{"formula": "HfZrO4", "sg": "Pc, No. 7", "case": "defect pair of a missing oxygen atom and hydrogen in an interstitial position (v_O–H_i), at an O site coordinated by 2 Hf and 1 Zr (mean distance 2.11 Å), magnetic moment 0 μB in charge state +3 and 1 μB in charge state +2", "xc": "HISS", "remark": "one charge is never the lowest (negative U); the pair isn't bound at some charges; this method missed its lab check", "(3+/2+) level relative to the valence band maximum [eV]": 4.35, "(3+/2+) level's depth below the conduction band minimum [eV]": 2.14}
{"formula": "LiNbO3-type LiTaO3", "case": "platinum in an interstitial position (Pt_i)", "xc": "HSE06 hybrid DFT", "remark": "a lower state may be missing; spin-orbit coupling matters here, and is left out; less sure for a partly filled d or f shell; a charge may not be stable; the carriers may be the host's own; the host's gap is unsure; the guest may have taken a host atom's site; this method missed its lab check", "(5+/4+) level relative to the valence band maximum [eV]": 0.50, "(5+/4+) level's depth below the conduction band minimum [eV]": 4.92}
{"formula": "diamond cubic Si", "sg": "Fd-3m, No. 227", "case": "defect pair of platinum on a lattice site and sulfur on a lattice site (Pt_Si–S_Si), lowest formation energy configuration for each q", "xc": "r2SCAN meta-GGA", "remark": "the spin is unsure", "(+/0) level relative to the valence band maximum [eV]": 0.49, "rate of change with pressure of E_T − E_V for the (+1/0) level [meV/GPa]": -4, "linear pressure coefficient of E_CBM − ε(+1/0) [meV/GPa]": -14}
{"formula": "GaAl3P4", "sg": "P-43m, No. 215", "case": "lead on the aluminum site (Pb_Al), alloy with an ordered atomic arrangement", "xc": "DD-RSH-CAM", "remark": "spin-orbit coupling matters here, and is left out; a lower state may be missing; a charge may not be stable; this method missed its lab check", "(0/-) level relative to the valence band maximum [eV]": 2.39, "(0/-) level's depth below the conduction band minimum [eV]": 0.07}
{"formula": "MgO", "sg": "Fm-3m", "case": "Ga on Mg's site, net spin 1 μB at charge 0 and 0 μB at charge -1", "xc": "r2SCAN meta-GGA", "remark": "one charge is never the lowest (negative U); this method missed its lab check", "(0/-) level relative to the valence band maximum [eV]": 4.72, "(0/-) level's depth below the conduction band minimum [eV]": 0.97}
{"formula": "4H-SiC", "sg": "P63mc", "case": "vanadium (V, which isn't a vacancy) on Si's site next to a vacancy of C, on the hexagonal site of C and the hexagonal site of Si, net spin 1 μB at charge 0 and 0 μB at charge -1", "xc": "DD-r2SCAN", "remark": "the spin is unsure", "(0/-) level relative to the valence band maximum [eV]": 1.89, "(0/-) level's depth below the conduction band minimum [eV]": 1.61}
{"formula": "monoclinic HfO2", "case": "defect pair of niobium on the hafnium site and silicon on the hafnium site (Nb_Hf–Si_Hf), total spin moment of 1 μB in the +2 charge state and 0 μB in the +1 charge state", "xc": "HISS", "remark": "the same atoms are lower as another defect; the host itself traps this carrier about as well; this method missed its lab check", "(2+/+) level relative to the valence band maximum [eV]": 0.91, "(2+/+) level's depth below the conduction band minimum [eV]": 5.67}
{"formula": "wurtzite GaN", "case": "defect pair of germanium on the gallium site and lithium on the gallium site (Ge_Ga–Li_Ga), total spin moment of 1 μB in the 0 charge state and 0 μB in the -1 charge state", "xc": "HISS", "remark": "this method missed its lab check", "(0/-) level relative to the valence band maximum [eV]": 1.23, "(0/-) level's depth below the conduction band minimum [eV]": 2.83}
{"formula": "MgZn7Se8", "sg": "F-43m, No. 216", "case": "titanium in an interstitial position (Ti_i), alloy with an ordered atomic arrangement", "xc": "DD-RSH-CAM", "remark": "a lower state may be missing; less sure for a partly filled d or f shell; this method missed its lab check", "(2+/+) level relative to the valence band maximum [eV]": 2.22, "(2+/+) level's depth below the conduction band minimum [eV]": 0.98}
{"formula": "diamond-cubic Ge", "sg": "Fd-3m", "case": "Bi on Ge's site next to S on Ge's site, net spin 0 μB at charge +1 and 1 μB at charge 0", "xc": "HISS", "remark": "it has rearranged away from the named sites; one charge is never the lowest (negative U); this method missed its lab check", "(+/0) level relative to the valence band maximum [eV]": 0.91, "(+/0) level's depth below the conduction band minimum [eV]": 0.15}
{"formula": "wurtzite ZnO", "sg": "P63mc, No. 186", "case": "sulfur on the oxygen site (S_O), total spin moment of 0 μB in the +2 charge state and 1 μB in the +1 charge state", "xc": "HSE06 hybrid DFT", "remark": "one charge is never the lowest (negative U)", "(2+/+) level relative to the valence band maximum [eV]": 0.20, "(2+/+) level's depth below the conduction band minimum [eV]": 2.35}
{"formula": "B-Nb2O5", "sg": "C2/c, No. 15", "case": "tungsten in an interstitial position (W_i)", "xc": "G₀W₀@r2SCAN + r2SCAN relaxation energies", "remark": "a lower state may be missing; spin-orbit coupling matters here, and is left out; less sure for a partly filled d or f shell; an unsure finite-size correction; the host's gap is unsure; the guest may have taken a host atom's site; not converged with the cell's size; not checked against measurements", "(6+/4+) level relative to the valence band maximum [eV]": 2.63}
{"formula": "MgZnO2", "sg": "Pmc21, No. 26", "case": "rhenium on the zinc site (Re_Zn), alloy with an ordered atomic arrangement", "xc": "HSE06 hybrid DFT", "remark": "spin-orbit coupling matters here, and is left out; less sure for a partly filled d or f shell; the host's gap may be too narrow", "(3+/2+) level relative to the valence band maximum [eV]": 2.14, "(3+/2+) level's depth below the conduction band minimum [eV]": 1.73}
{"formula": "Si2CN4", "sg": "Aea2, No. 41", "case": "barium on the silicon site (Ba_Si)", "xc": "r2SCAN with HSE06 band edges", "remark": "the host's gap may be too narrow", "(0/-) level relative to the valence band maximum [eV]": 1.36, "(0/-) level's depth below the conduction band minimum [eV]": 4.41, "(-/2-) level relative to the valence band maximum [eV]": 2.17, "(-/2-) level's depth below the conduction band minimum [eV]": 3.60}
{"formula": "WO3", "sg": "P21/c", "case": "interstitial Ni", "xc": "r2SCAN with HSE06 band edges", "remark": "a lower state may be missing; less sure for a partly filled d or f shell; the host's gap is unsure", "(4+/3+) level relative to the valence band maximum [eV]": 0.74, "(4+/3+) level's depth below the conduction band minimum [eV]": 2.36, "(3+/2+) level relative to the valence band maximum [eV]": 1.50, "(3+/2+) level's depth below the conduction band minimum [eV]": 1.61}
{"formula": "3R-MoS2", "case": "carbon in an interstitial position (C_i)", "xc": "r2SCAN+rVV10 with HSE06 band edges", "remark": "a lower state may be missing", "(0/-) level relative to the valence band maximum [eV]": 0.58, "(0/-) level's depth below the conduction band minimum [eV]": 0.84, "(-/2-) level relative to the valence band maximum [eV]": 1.06, "(-/2-) level's depth below the conduction band minimum [eV]": 0.36}
{"formula": "cubic GaP", "case": "missing gallium atom (v_Ga), total spin moment of 2 μB in the -1 charge state and 1 μB in the -2 charge state", "xc": "HSE06 hybrid DFT", "(-/2-) level relative to the valence band maximum [eV]": 0.82, "(-/2-) level's depth below the conduction band minimum [eV]": 1.44}
{"formula": "In3AlAs4", "sg": "P-43m", "case": "Ir on Al's site, an ordered alloy", "xc": "DD-RSH-CAM", "remark": "spin-orbit coupling matters here, and is left out; less sure for a partly filled d or f shell; a charge may not be stable", "(2+/+) level relative to the valence band maximum [eV]": 0.28, "(2+/+) level's depth below the conduction band minimum [eV]": 0.87}
{"formula": "Ga7AlAs8", "sg": "F-43m, No. 216", "case": "hafnium on the aluminum site (Hf_Al), alloy with an ordered atomic arrangement", "xc": "G₀W₀@r2SCAN + r2SCAN relaxation energies", "remark": "spin-orbit coupling matters here, and is left out; less sure for a partly filled d or f shell; not converged with the cell's size; not checked against measurements", "(+/0) level relative to the valence band maximum [eV]": 1.49}
{"formula": "bromellite (BeO)", "case": "iridium on the beryllium site (Ir_Be)", "xc": "DD-RSH-CAM", "remark": "spin-orbit coupling matters here, and is left out; less sure for a partly filled d or f shell; an unsure finite-size correction; the host's gap may be too wide", "(3-/5-) level relative to the valence band maximum [eV]": 9.80, "(3-/5-) level's depth below the conduction band minimum [eV]": 1.86}
{"formula": "wurtzite AlN", "sg": "P63mc", "case": "Ag on Al's site, net spin 1 μB at charge -1 and 0 μB at charge -2", "xc": "HISS", "remark": "this method missed its lab check", "(-/2-) level relative to the valence band maximum [eV]": 2.81, "(-/2-) level's depth below the conduction band minimum [eV]": 3.81}
{"formula": "CuAu-ordered GaAlAs2", "sg": "P-4m2, No. 115", "case": "vanadium on the aluminum site, alloy with an ordered atomic arrangement", "xc": "HSE06 hybrid DFT", "remark": "less sure for a partly filled d or f shell; this method missed its lab check", "(0/-) level relative to the valence band maximum [eV]": 1.44, "(0/-) level's depth below the conduction band minimum [eV]": 0.41}
{"formula": "zinc-blende BN", "case": "defect pair of beryllium on the boron site and hydrogen in an interstitial position (Be_B–H_i), lowest formation energy configuration for each q", "xc": "r2SCAN meta-GGA", "remark": "the pair may not be bound; not checked against measurements", "(0/2-) level relative to the valence band maximum [eV]": 4.34, "rate of change with pressure of E_T − E_V for the (0/-2) level [meV/GPa]": 8, "linear pressure coefficient of E_CBM − ε(0/-2) [meV/GPa]": -5}
{"formula": "monoclinic ZrO2", "sg": "P21/c", "case": "Be on Zr's site, net spin 1 μB at charge -1 and 0 μB at charge -2", "xc": "DD-r2SCAN", "remark": "it has rearranged away from the named sites; one charge is never the lowest (negative U)", "(-/2-) level relative to the valence band maximum [eV]": 1.36, "(-/2-) level's depth below the conduction band minimum [eV]": 4.65}